- Co4Al3Ge (P4/mmm): r²SCAN heat of formation -0.40 eV per atom
- triclinic Hg2Zn3CdSe6 (#1): r2SCAN+SOC (remark: doubtful: it includes the strain energy of another functional's geometry) formation energy referenced to the Cc phases of HgZn2Se3 and HgCd2Se3 5.309 meV per atom